Simulation summary

r2SCAN on HSE06 geometries gives C on the Si site adjacent to an O atom occupying a C lattice site in 3C-silicon carbide (F-43m, cubic) (3C structure, defect charge +1, electron spin 1/2, nearly C3v-symmetric) a total spin population on the C atoms of 0.57 electrons, a total spin population on the O atoms of 0.02 electrons and a total spin population on the Si atoms of 0.41 electrons.